Na$_{2}$Ga$_{2}$TeSe$_{3}$ in C2 was studied in GGA-PBEsol, where its minimum optical phonon frequency ω$_{min}$ at the Γ point (imaginary modes negative) equals 41.33 1/cm, its average ε$_{∞}$ equals 6.015 and its directionally averaged long-wavelength refractive index equals 2.453.